r²SCAN+DMFT at 600 K with a fixed double counting gives Fe6H (P4/nmm) (double counting: fixed, kelvin: 600) a magnetic ions' share of the states at the poorer edge of the gap by DMFT, taken as 0 if there is no gap or a wide band sets it of 0.00 %.
r²SCAN predicts that the (10-12) surface of B2S (P-3m1) has a surface energy of 0.3 J/m².
r²SCAN+U gives CuCd$_{4}$O$_{5}$ (C2/m) a volume of 14 Å³ per atom.
r²SCAN gives KTiCd$_{5}$ (P2$_{1}$/m) a largest atomic moment of 0.78 μB, a magnetisation of 0.00 T, a size of the spin polarisation at Fermi level of 0.00 % and a lead of parallel spins over the best other order of -28 meV per magnetic atom.
r²SCAN predicts that WIr$_{3}$Si$_{4}$ (Pm) has a computed band gap of 0.0 eV.
r²SCAN predicts that V4BS8 (F-43m) has a volume of 16 Å³ per atom.
r²SCAN predicts that the (210) surface of Mn2BeSi3 (P4mm) (no spin) has a surface energy of 2.6 J/m².
r²SCAN predicts that GdSc$_{3}$O$_{6}$ (Ibca) (remark: the magnetic order is undecided) has a largest atomic moment of 6.82 μB, a magnetisation of 0.64 T and a lead of parallel spins over the best other order of 0.0 meV per magnetic atom.